When Pd5SiBi (space group P4/mmm) is calculated with DFT (r2SCAN), the mean net atomic charge of Pd from Bader analysis is -0.31 e, the mean net atomic charge of Si from Bader analysis is 0.97 e and the mean net atomic charge of Bi from Bader analysis is 0.59 e.